Simulation summary

We ran HSE06 on an O vacancy with added 2 H near the interface of SiO2 on Si(001) (model 3) (5.6 Å into the a-SiO2 from interface 1) (remark: one site in one model; one charge is only metastable; the passivant doesn't stay bonded at the defect; includes a wider rearrangement of the stack; its depth differs with its charge; this method missed its lab check) and found that its (+2/0) charge transition level above the Si VBM is -1.39 eV.

When interstitial Si near the interface of HfO2/SiO2 on Si(001) (2.6 Å into the amorphous SiO2 from interface 1, the upper (001) face of Si against SiO2, bonded to 2 O at charge +2, bonded to 1 O + 2 Si at charge -2) is calculated with HISS (remark: one site in one model; one charge is only metastable; its depth differs with its charge; the same calculation in HSE06 missed its lab check), the (+2/+1) charge transition level above the Si VBM is -0.61 eV.